Relaxed structures from a DFT study of interstitial F at the As core of the 90° Shockley partial in GaAs (F-43m)

They can include metastable forms and reference structures, such as a clean host or a free molecule. Learned potentials proposed many of the starting structures, and made any amorphous part.

The defect in the dipole's cell (As288FGa288, net moment 1 μB), relaxed in r2SCAN:
577
Lattice="19.6274 -19.6999 0.0151 21.968 19.6999 -0.0305 0 0 16.0337" pbc="T T T"
Ga 22.722 -15.99 0.009
As 15.678 -13.535 0.008
As 22.624 -13.535 0.006
Ga 17.997 -12.712 0.01
As 17.968 -10.251 0.007
As 10.987 -10.239 0.021
Ga 20.286 -9.434 0.005
As 20.321 -6.977 0.005
As 27.204 -6.982 -0.001
Ga 22.637 -6.151 0.002
Ga 29.508 -6.181 0.019
Ga 8.597 -6.119 0.016
Ga 15.704 -6.139 0
As 8.505 -3.659 0.016
As 22.757 -3.698 0
As 29.574 -3.722 0.014
Ga 3.811 -2.867 0.012
Ga 18.187 -2.87 0
As 18.525 -0.426 -0.001
Ga 1.108 0.419 0.015
As 35.438 2.818 0
As 21.147 2.866 -0.005
As 14.355 3.001 -0.008
Ga 16.644 3.75 -0.003
Ga 23.485 3.701 -0.009
Ga 37.745 3.704 -0.013
As 30.616 6.14 0.034
As 16.711 6.184 0.005
As 23.586 6.159 -0.004
Ga 19.008 6.989 -0.003
Ga 25.916 6.974 -0.001
Ga 32.947 6.975 -0.001
As 12.134 9.413 -0.012
As 19.025 9.435 0.002
As 25.949 9.438 -0.003
Ga 14.431 10.208 0.027
Ga 21.323 10.263 -0.007
Ga 28.274 10.262 0.009
As 21.282 12.718 -0.01
As 28.247 12.729 -0.007
Ga 16.689 13.464 -0.012
Ga 23.584 13.543 -0.013
As 23.475 15.999 -0.023
Ga 18.846 16.8 -0.022
As 3.456 -0.414 0.069
Ga 7.901 0.415 0.063
Ga 30.596 3.655 0.069
As 14.404 12.645 0.071
Ga 31.895 -2.989 0.236
Ga 13.892 0.618 0.256
As 32.529 -0.623 0.817
Ga 11.632 0.615 1.317
As 34.801 -0.646 1.768
Ga 12.176 -6.054 1.945
As 12.236 -3.569 1.856
Ga 24.352 0.384 1.862
As 10.968 2.935 1.898
Ga 8.703 7.016 1.946
As 16.981 -16.818 2.008
Ga 19.283 -15.985 2.013
As 19.169 -13.533 2.01
As 26.045 -13.502 1.988
Ga 14.469 -12.747 2.014
Ga 21.473 -12.712 2.008
As 14.466 -10.263 2.008
As 21.439 -10.259 2.006
As 28.307 -10.255 1.989
Ga 30.616 -9.502 2.001
Ga 9.817 -9.389 2.029
Ga 16.8 -9.435 2.013
Ga 23.74 -9.43 2.006
As 30.606 -7.076 2.007
As 16.838 -6.966 2.018
As 23.767 -6.981 2.004
As 9.828 -6.896 2.016
Ga 19.175 -6.154 2.011
Ga 26.07 -6.166 1.999
As 5.024 -3.67 2.025
As 19.3 -3.694 2.016
As 26.149 -3.716 1.982
Ga 35.128 -3.065 2.022
Ga 21.638 -2.858 1.996
Ga 28.453 -2.93 2.009
Ga 14.677 -2.816 1.98
As 28.787 -0.485 1.969
As 21.973 -0.415 1.981
Ga 17.491 0.418 2.025
Ga 39.265 0.428 1.961
As 24.638 2.849 1.98
As 4.237 2.875 1.998
As 17.717 2.872 2.002
Ga 34.137 3.564 2.006
Ga 20.026 3.697 1.998
Ga 27.003 3.666 1.991
Ga 6.489 3.761 1.96
Ga 13.213 3.823 1.972
As 27.091 6.14 1.998
As 34.102 6.072 1.992
As 13.271 6.24 2.002
As 20.131 6.152 2.001
Ga 15.577 6.985 2.01
Ga 22.441 6.984 2
Ga 29.438 6.953 2.039
As 15.582 9.419 2.026
As 22.474 9.443 2
As 29.462 9.44 2.016
Ga 17.873 10.24 2.007
Ga 24.788 10.27 1.999
As 17.833 12.686 2.006
As 24.761 12.732 1.994
Ga 20.117 13.524 1.996
Ga 27.078 13.568 2
As 20.005 15.978 1.983
Ga 22.284 16.816 1.979
As 21.96 19.273 1.978
Ga 32.893 -6.302 2.121
Ga 7.343 -2.799 2.061
As 15.192 -0.402 2.062
Ga 4.642 0.429 2.06
As 31.699 2.771 2.128
As 7.029 -0.344 2.2
As 32.863 -3.876 2.256
Ga 31.04 0.375 2.468
As 11.755 -0.364 3.651
Ga 11.178 -2.758 3.915
As 38.089 -0.431 3.921
Ga 27.626 0.408 3.89
Ga 35.707 0.409 3.889
Ga 9.858 3.809 3.928
As 9.846 6.237 3.943
As 20.438 -16.822 4.016
Ga 22.727 -15.989 4.017
As 15.676 -13.544 4.013
As 22.618 -13.541 4.012
Ga 17.997 -12.718 4.013
Ga 24.908 -12.716 4.007
As 10.981 -10.263 4.025
As 17.971 -10.259 4.012
As 24.865 -10.273 4.007
Ga 27.16 -9.473 3.998
Ga 13.303 -9.391 4.004
Ga 20.29 -9.439 4.01
As 20.327 -6.983 4.009
As 27.158 -7.042 4.003
As 13.322 -6.9 3.983
Ga 29.468 -6.329 4.012
Ga 22.64 -6.15 4.005
Ga 15.679 -6.113 4.019
Ga 8.671 -6.008 4.027
As 29.457 -3.917 3.996
As 36.249 -3.784 4.048
As 22.759 -3.697 3.999
As 15.773 -3.645 4.029
As 8.695 -3.498 4.029
Ga 3.785 -2.879 4.017
Ga 18.156 -2.852 4.015
Ga 25.078 -2.873 3.991
As 3.447 -0.423 4.015
As 25.327 -0.419 3.957
Ga 1.124 0.424 3.992
Ga 20.87 0.417 4.008
As 28.149 2.829 4.018
As 14.289 2.877 3.959
As 21.155 2.869 4
As 35.415 2.853 3.991
As 7.574 2.998 3.987
Ga 16.586 3.689 4.001
Ga 23.494 3.692 3.982
Ga 37.75 3.696 3.976
As 16.684 6.141 4.012
As 23.599 6.158 3.997
Ga 32.94 6.941 4.004
Ga 12.138 7.021 4.003
Ga 18.986 6.961 4.004
Ga 25.929 6.987 3.997
As 12.129 9.446 4.009
As 19.014 9.413 4.007
As 25.97 9.458 4
Ga 14.441 10.193 4.04
Ga 21.311 10.249 4.004
Ga 28.3 10.303 4.01
As 21.273 12.706 4
As 28.304 12.788 3.999
Ga 16.695 13.47 4.026
Ga 23.573 13.532 3.995
As 23.456 15.987 3.986
Ga 18.857 16.815 3.985
As 18.512 -0.408 4.068
Ga 14.056 0.41 4.051
Ga 30.577 3.609 4.123
As 30.596 6.099 4.071
As 14.426 12.618 4.083
Ga 31.665 -3.038 4.253
Ga 8.06 0.611 4.274
As 31.149 -0.636 4.798
Ga 10.314 0.608 5.338
As 28.834 -0.623 5.751
As 34.779 -0.483 5.933
Ga 39.256 0.42 5.93
As 10.942 2.928 5.909
As 16.96 -16.825 6.015
Ga 19.27 -15.994 6.018
As 19.16 -13.54 6.02
As 26.044 -13.5 6.024
Ga 14.506 -12.705 6.017
Ga 21.467 -12.72 6.019
As 21.431 -10.266 6.017
As 28.309 -10.257 6.002
As 14.484 -10.236 6.005
Ga 30.611 -9.481 6.03
Ga 9.817 -9.398 6.029
Ga 16.815 -9.425 6.014
Ga 23.732 -9.44 6.009
As 30.605 -7.053 6.038
As 16.852 -6.965 6.009
As 23.755 -6.993 6.012
As 9.827 -6.905 6.027
Ga 19.186 -6.152 6.011
Ga 26.06 -6.201 6.01
Ga 12.172 -6.058 6.007
As 26.123 -3.757 6.009
As 4.999 -3.697 6.014
As 19.312 -3.697 6.007
As 12.225 -3.568 6.003
Ga 28.423 -3.028 5.984
Ga 21.651 -2.865 6.005
Ga 35.079 -2.947 6.023
Ga 7.309 -2.82 6.013
As 21.973 -0.418 6.012
Ga 4.475 0.426 6.046
Ga 24.297 0.434 5.986
As 4.234 2.883 6.009
As 17.697 2.865 6.01
As 24.619 2.88 6.003
Ga 13.234 3.721 5.971
Ga 20.018 3.687 6.001
Ga 26.978 3.696 5.994
Ga 34.236 3.684 6.035
Ga 6.498 3.762 6.017
As 20.125 6.146 6.008
As 34.154 6.149 6.009
As 13.258 6.166 5.991
As 27.077 6.159 6.01
Ga 8.708 7.007 5.965
Ga 15.559 6.96 6.019
Ga 22.439 6.972 6
Ga 29.421 6.97 6.046
As 15.577 9.399 6.041
As 22.471 9.432 6.005
As 29.456 9.45 6.021
Ga 17.873 10.216 6.015
Ga 24.785 10.256 6.003
As 17.844 12.66 6.017
As 24.752 12.717 5.998
Ga 20.12 13.526 6.004
Ga 27.067 13.547 5.996
As 20.011 15.984 5.994
Ga 22.291 16.825 5.991
As 21.982 19.285 5.966
Ga 32.901 -6.291 6.096
Ga 14.637 -2.788 6.055
As 6.763 -0.405 6.095
Ga 17.325 0.422 6.065
As 32.867 -3.86 6.179
As 14.928 -0.337 6.195
As 31.91 2.821 6.151
Ga 32.549 0.436 6.477
As 10.193 -0.391 7.655
Ga 10.82 -2.784 7.915
As 25.493 -0.419 7.934
Ga 27.893 0.413 7.874
Ga 35.928 0.385 7.891
Ga 9.872 3.778 7.928
As 20.434 -16.823 8.024
Ga 22.723 -15.991 8.025
As 15.679 -13.532 8.026
As 22.624 -13.536 8.022
Ga 17.999 -12.709 8.027
Ga 24.905 -12.675 8.016
As 10.98 -10.255 8.037
As 17.969 -10.249 8.024
As 24.88 -10.233 8.016
Ga 13.312 -9.419 8.014
Ga 20.288 -9.432 8.021
Ga 27.184 -9.434 8.006
As 20.323 -6.974 8.021
As 27.203 -6.988 8.016
As 13.352 -6.944 7.99
Ga 22.642 -6.15 8.018
Ga 29.507 -6.197 8.035
Ga 8.596 -6.12 8.032
Ga 15.701 -6.143 8.016
As 36.228 -3.795 8.011
As 8.505 -3.659 8.032
As 15.826 -3.685 8.012
As 22.761 -3.691 8.016
As 29.564 -3.741 8.028
Ga 3.811 -2.867 8.03
Ga 18.187 -2.871 8.016
Ga 25.082 -2.861 8.008
As 18.521 -0.426 8.015
As 38.229 -0.438 7.966
Ga 1.109 0.42 8.034
Ga 20.844 0.422 7.995
As 35.446 2.823 8.021
As 7.627 2.887 7.999
As 21.142 2.87 8.01
As 28.183 2.854 7.977
As 14.355 3.001 8.009
Ga 16.644 3.75 8.014
Ga 23.477 3.705 8.007
Ga 37.755 3.709 8.004
As 30.601 6.104 8.046
As 9.841 6.208 7.963
As 16.712 6.184 8.023
As 23.584 6.161 8.012
Ga 12.141 6.982 7.993
Ga 19.008 6.988 8.015
Ga 25.914 6.974 8.015
Ga 32.938 6.953 8.016
As 12.136 9.41 8.003
As 19.026 9.434 8.022
As 25.948 9.438 8.013
Ga 14.432 10.206 8.045
Ga 21.324 10.261 8.011
Ga 28.273 10.261 8.024
As 21.283 12.717 8.009
As 28.247 12.728 8.009
Ga 16.689 13.464 8.011
Ga 23.584 13.543 8.004
As 23.476 15.999 7.996
Ga 18.849 16.797 7.999
As 3.457 -0.414 8.087
Ga 7.901 0.415 8.079
Ga 30.588 3.615 8.099
As 14.405 12.644 8.09
Ga 31.877 -3.015 8.24
Ga 13.893 0.618 8.273
As 32.436 -0.626 8.754
Ga 11.632 0.615 9.333
As 34.727 -0.613 9.776
As 12.236 -3.57 9.872
As 28.786 -0.474 9.936
Ga 24.308 0.424 9.944
As 10.968 2.935 9.915
As 16.987 -16.816 10.025
Ga 19.288 -15.983 10.029
As 19.171 -13.531 10.027
As 26.045 -13.502 10.005
Ga 14.47 -12.747 10.032
Ga 21.475 -12.711 10.024
As 14.466 -10.263 10.025
As 21.44 -10.257 10.022
As 28.307 -10.256 10.006
Ga 30.618 -9.508 10.016
Ga 9.816 -9.392 10.044
Ga 16.8 -9.434 10.03
Ga 23.741 -9.429 10.023
As 30.609 -7.084 10.021
As 16.839 -6.966 10.034
As 23.769 -6.979 10.021
As 9.827 -6.898 10.031
Ga 19.176 -6.153 10.027
Ga 26.075 -6.172 10.018
Ga 12.176 -6.055 9.96
As 5.025 -3.67 10.041
As 19.301 -3.693 10.032
As 26.164 -3.717 10.013
Ga 35.106 -3.033 10.032
Ga 21.64 -2.861 10.018
Ga 28.468 -2.933 10.029
Ga 14.677 -2.816 9.996
As 21.955 -0.412 9.995
Ga 17.492 0.418 10.044
Ga 39.268 0.43 9.992
As 4.238 2.875 10.014
As 17.716 2.872 10.02
As 24.635 2.871 10.002
Ga 34.153 3.566 10.027
Ga 20.025 3.697 10.02
Ga 27.012 3.668 10.011
Ga 6.49 3.76 9.977
Ga 13.213 3.823 9.989
As 27.088 6.14 10.014
As 34.101 6.071 10.012
As 13.271 6.24 10.02
As 20.131 6.151 10.02
Ga 8.703 7.015 9.963
Ga 15.578 6.985 10.028
Ga 22.441 6.982 10.02
As 15.582 9.42 10.045
As 22.475 9.442 10.018
As 29.462 9.435 10.028
Ga 17.873 10.241 10.026
Ga 24.788 10.271 10.016
As 17.832 12.688 10.028
As 24.762 12.732 10.011
Ga 20.117 13.523 10.014
Ga 27.079 13.568 10.016
As 20.006 15.977 10.003
Ga 22.285 16.816 9.997
As 21.963 19.273 10
Ga 32.892 -6.297 10.136
Ga 7.344 -2.799 10.078
As 15.193 -0.402 10.078
Ga 4.644 0.429 10.077
Ga 29.436 6.947 10.054
As 7.03 -0.344 10.216
As 31.705 2.769 10.152
As 32.854 -3.869 10.268
Ga 31.03 0.389 10.481
As 11.755 -0.364 11.667
Ga 11.179 -2.758 11.931
As 38.07 -0.432 11.936
Ga 27.598 0.412 11.858
Ga 35.673 0.399 11.946
Ga 9.858 3.809 11.945
As 20.439 -16.822 12.033
Ga 22.728 -15.989 12.034
As 15.678 -13.542 12.031
As 22.618 -13.541 12.029
Ga 17.999 -12.717 12.029
Ga 24.908 -12.717 12.023
As 10.982 -10.259 12.041
As 17.972 -10.258 12.028
As 24.865 -10.274 12.024
Ga 27.16 -9.474 12.014
Ga 13.305 -9.388 12.021
Ga 20.29 -9.439 12.027
As 20.326 -6.982 12.026
As 27.157 -7.043 12.023
As 13.323 -6.898 11.999
Ga 29.47 -6.339 12.023
Ga 22.64 -6.151 12.023
Ga 15.68 -6.111 12.036
Ga 8.672 -6.008 12.042
As 29.467 -3.93 12.012
As 22.757 -3.697 12.02
As 15.774 -3.644 12.045
As 8.696 -3.498 12.045
Ga 3.786 -2.879 12.034
Ga 18.157 -2.852 12.033
Ga 25.076 -2.874 12.016
As 3.45 -0.423 12.032
As 25.308 -0.417 11.99
Ga 1.129 0.424 12.01
Ga 20.871 0.418 12.04
As 28.149 2.827 12.038
As 14.289 2.877 11.977
As 21.155 2.869 12.019
As 35.427 2.853 12.008
As 7.574 2.998 12.004
Ga 16.587 3.688 12.02
Ga 23.493 3.691 12.019
Ga 37.757 3.698 11.991
As 16.684 6.141 12.03
As 9.847 6.237 11.961
As 23.6 6.158 12.018
Ga 32.943 6.947 12.025
Ga 12.138 7.022 12.021
Ga 18.986 6.96 12.023
Ga 25.928 6.99 12.016
As 12.129 9.447 12.028
As 19.014 9.412 12.024
As 25.97 9.46 12.015
Ga 21.312 10.249 12.022
Ga 28.301 10.302 12.024
As 21.274 12.705 12.017
As 28.305 12.787 12.014
Ga 16.687 13.487 12.039
Ga 23.574 13.531 12.012
As 23.458 15.987 12.003
Ga 18.849 16.818 12
As 36.235 -3.765 12.057
As 18.513 -0.408 12.086
Ga 14.056 0.41 12.069
Ga 30.576 3.624 12.146
As 30.595 6.109 12.085
Ga 14.44 10.199 12.057
As 14.422 12.626 12.101
Ga 31.669 -3.028 12.274
Ga 8.06 0.611 12.291
As 31.119 -0.637 12.787
Ga 10.315 0.608 13.355
As 28.783 -0.691 13.663
Ga 39.253 0.418 13.941
As 10.942 2.928 13.926
As 16.959 -16.826 14.033
Ga 19.268 -15.995 14.036
As 19.159 -13.541 14.037
As 26.044 -13.5 14.041
Ga 14.515 -12.691 14.034
Ga 21.465 -12.722 14.036
As 21.428 -10.268 14.034
As 28.309 -10.255 14.019
As 14.49 -10.225 14.022
Ga 30.61 -9.477 14.049
Ga 9.818 -9.393 14.046
Ga 16.819 -9.419 14.031
Ga 23.729 -9.445 14.026
As 16.854 -6.961 14.026
As 23.748 -7 14.03
As 9.828 -6.901 14.044
Ga 19.187 -6.15 14.029
Ga 26.05 -6.205 14.029
Ga 12.174 -6.055 14.023
As 26.096 -3.767 14.04
As 5.001 -3.698 14.03
As 19.311 -3.696 14.024
As 12.226 -3.566 14.02
Ga 28.399 -3.076 13.997
Ga 21.647 -2.863 14.03
Ga 35.075 -2.908 14.036
Ga 7.31 -2.82 14.03
As 34.661 -0.471 13.952
As 21.985 -0.421 14.033
As 4.234 2.883 14.026
As 17.698 2.865 14.028
As 24.621 2.859 14.027
Ga 13.234 3.722 13.988
Ga 20.02 3.685 14.023
Ga 26.966 3.701 14.011
Ga 34.262 3.713 14.04
Ga 6.498 3.763 14.034
As 20.127 6.145 14.026
As 13.258 6.168 14.009
As 27.079 6.164 14.024
As 34.168 6.173 14.027
Ga 8.708 7.009 13.982
Ga 15.558 6.962 14.035
Ga 22.44 6.973 14.021
As 22.472 9.433 14.023
As 29.456 9.456 14.036
Ga 17.872 10.22 14.028
Ga 24.786 10.256 14.021
As 17.842 12.664 14.027
As 24.753 12.717 14.015
Ga 20.118 13.528 14.019
Ga 27.068 13.545 14.013
As 20.007 15.985 14.006
Ga 22.288 16.825 14.006
As 21.981 19.285 13.978
As 30.603 -7.05 14.057
Ga 32.897 -6.28 14.115
Ga 14.638 -2.787 14.072
As 6.765 -0.405 14.112
Ga 4.477 0.426 14.064
Ga 17.328 0.422 14.085
Ga 24.331 0.395 14.083
Ga 29.425 6.979 14.068
As 15.576 9.402 14.057
As 32.871 -3.85 14.201
As 14.93 -0.336 14.212
As 31.941 2.906 14.151
Ga 32.334 0.511 14.606
As 10.194 -0.391 15.672
F 30.429 0.759 15.678
Ga 28.456 0.506 15.812
Ga 10.821 -2.784 15.932
Ga 35.907 0.373 15.86
Ga 9.872 3.778 15.945
As 20.433 -16.823 16.041
Ga 24.905 -12.674 16.033
As 24.88 -10.232 16.033
Ga 13.318 -9.409 16.031
Ga 27.185 -9.428 16.023
As 13.355 -6.937 16.008
As 36.227 -3.798 16.015
As 15.826 -3.683 16.03
Ga 25.057 -2.801 16.026
As 25.629 -0.424 15.96
As 38.218 -0.437 15.969
Ga 20.854 0.415 16.017
As 7.627 2.887 16.016
As 28.2 2.928 15.991
As 9.84 6.209 15.98
Ga 12.139 6.984 16.011
